When a neutral vacancy on the O sublattice (V<sub>O</sub>) in zinc oxide (ZnO) (wurtzite, q=0) is calculated with RPA+ on r²SCAN's orbitals (remark: this method missed its lab check), the formation energy (against half a free O2 molecule) is 4.41 eV. When a neutral F vacancy in CaF2 (fluorite-type, charge 0, unpaired electrons: 1) is calculated with r2SCAN (remark: not checked against measurements), the formation energy (against half a free F2 molecule) is 7.03 eV. We ran RPA+ on r²SCAN's orbitals on a Schottky vacancy pair in sodium fluoride (NaF) (rock-salt) and found that its formation energy (far apart and fully charged) is 3.06 eV. We ran RPA+ on HSE06's orbitals on a neutral vacancy on the Br sublattice (V<sub>Br</sub>) in cesium bromide (CsBr) (CsCl-type, q=0, unpaired electrons: 1) (remark: this method missed its lab check) and found that its formation energy (against half a free Br2 molecule) is 4.69 eV. We ran RPA+ on HSE06's orbitals on a Schottky vacancy pair in cesium iodide (CsI) (CsCl-type) (remark: not checked against measurements) and found that its formation energy (far apart and fully charged) is 1.42 eV. We ran RPA+ on r²SCAN's orbitals on a neutral vacancy on the O sublattice (V<sub>O</sub>) (on the site with bonds of Al 1.75, Al 1.75, Al 1.87 Å) in alumina (Al<sub>2</sub>O<sub>3</sub>) (θ-phase, q=0) (remark: this method missed its lab check) and found that its formation energy (against half a free O2 molecule) is 6.75 eV. When a neutral vacancy on the F sublattice (V<sub>F</sub>) in rubidium fluoride (RbF) (rock-salt, q=0, unpaired electrons: 1) is calculated with RPA+ on r²SCAN's orbitals (remark: not checked against measurements), the formation energy (against half a free F2 molecule) is 6.42 eV. We ran RPA+ on HSE06's orbitals on a Schottky vacancy pair in potassium chloride (KCl) (rock-salt) and found that its formation energy (far apart and fully charged) is 2.46 eV. When a neutral vacancy on the O sublattice (V<sub>O</sub>) in tin dioxide (SnO<sub>2</sub>) (rutile, q=0) is calculated with r2SCAN (remark: this method missed its lab check), the formation energy (against half a free O2 molecule) is 4.53 eV. When a neutral vacancy on the F sublattice (V<sub>F</sub>) (on the site with bonds of Y 2.29, Y 2.30, Y 2.30 Å) in yttrium fluoride (YF<sub>3</sub>) (orthorhombic, q=0, unpaired electrons: 1) is calculated with CCSD(T) embedded in RPA+ (remark: not checked against measurements), the formation energy (against half a free F2 molecule) is 7.22 eV. When a neutral O vacancy in SrO (rock-salt, charge 0) is calculated with HSE06 (remark: this method missed its lab check), the formation energy (against half a free O2 molecule) is 6.45 eV. When a neutral vacancy on the O sublattice (V<sub>O</sub>) (on the site with bonds of Zr 2.13, Hf 2.13, Hf 2.25, Zr 2.26 Å) in ordered Hf<sub>0.5</sub>Zr<sub>0.5</sub>O<sub>2</sub> (ordered ferroelectric, q=0) is calculated with HSE06 (remark: this method missed its lab check), the formation energy (against half a free O2 molecule) is 6.21 eV. We ran RPA+ on HSE06's orbitals on a Schottky vacancy pair in strontium telluride (SrTe) (rock-salt) (remark: not checked against measurements) and found that its formation energy (far apart and fully charged) is 5.12 eV. We ran RPA+ on r²SCAN's orbitals on a neutral vacancy on the O sublattice (V<sub>O</sub>) in beryllium oxide (BeO) (wurtzite, q=0) (remark: this method missed its lab check) and found that its formation energy (against half a free O2 molecule) is 7.97 eV. When a Schottky pair in NaH (rock-salt) is calculated with RPA+ on r²SCAN's orbitals, the formation energy (far apart and fully charged) is 1.98 eV. We ran CCSD(T) embedded in RPA+ on a neutral vacancy on the Cl sublattice (V<sub>Cl</sub>) in rubidium chloride (RbCl) (rock-salt, q=0, unpaired electrons: 1) (remark: this method missed its lab check) and found that its formation energy (against half a free Cl2 molecule) is 4.97 eV. When a neutral Br vacancy in KBr (rock-salt, charge 0, unpaired electrons: 1) is calculated with CCSD(T) embedded in RPA+ (remark: this method missed its lab check), the formation energy (against half a free Br2 molecule) is 4.74 eV. When a neutral Br vacancy in LiBr (rock-salt, charge 0, unpaired electrons: 1) is calculated with r2SCAN (remark: this method missed its lab check), the formation energy (against half a free Br2 molecule) is 4.57 eV. When a neutral O vacancy (on the site with bonds of Hf 2.12, Hf 2.14, Hf 2.23, Hf 2.24 Å) in HfO2 (polar orthorhombic, charge 0) is calculated with CCSD(T) embedded in RPA+ (remark: this method missed its lab check), the formation energy (against half a free O2 molecule) is 6.88 eV. We ran CCSD(T) embedded in RPA+ on a neutral I vacancy in KI (rock-salt, charge 0, unpaired electrons: 1) (remark: this method missed its lab check) and found that its formation energy (against half a free I2 molecule) is 4.26 eV. When a Schottky vacancy pair in potassium fluoride (KF) (rock-salt) is calculated with RPA+ on HSE06's orbitals, the formation energy (far apart and fully charged) is 2.60 eV. When the O Frenkel defect in thorium dioxide (ThO<sub>2</sub>) (fluorite-type) is calculated with r2SCAN (remark: not checked against measurements), the formation energy (far apart and fully charged) is 4.96 eV. When a neutral vacancy on the O sublattice (V<sub>O</sub>) (on the site with bonds of Zr 2.15, Zr 2.17, Zr 2.26, Zr 2.27 Å) in zirconia (ZrO<sub>2</sub>) (monoclinic, q=0) is calculated with r2SCAN (remark: this method missed its lab check), the formation energy (against half a free O2 molecule) is 6.48 eV. We ran RPA+ on r²SCAN's orbitals on a Schottky vacancy pair in strontium sulfide (SrS) (rock-salt) (remark: not checked against measurements) and found that its formation energy (far apart and fully charged) is 5.84 eV. We ran RPA+ on HSE06's orbitals on a neutral vacancy on the O sublattice (V<sub>O</sub>) (on the site with bonds of Ga 1.94, In 2.21, In 2.21, In 2.23 Å) in IGZO (InGaZnO<sub>4</sub>) (ordered crystalline, q=0) (remark: this method missed its lab check) and found that its formation energy (against half a free O2 molecule) is 5.09 eV.